Computed values

With DFT-r2SCAN, we obtain for the (110) surface of YPaO4 in I41/amd (3.8 Å film) an electron affinity of 2.2 eV.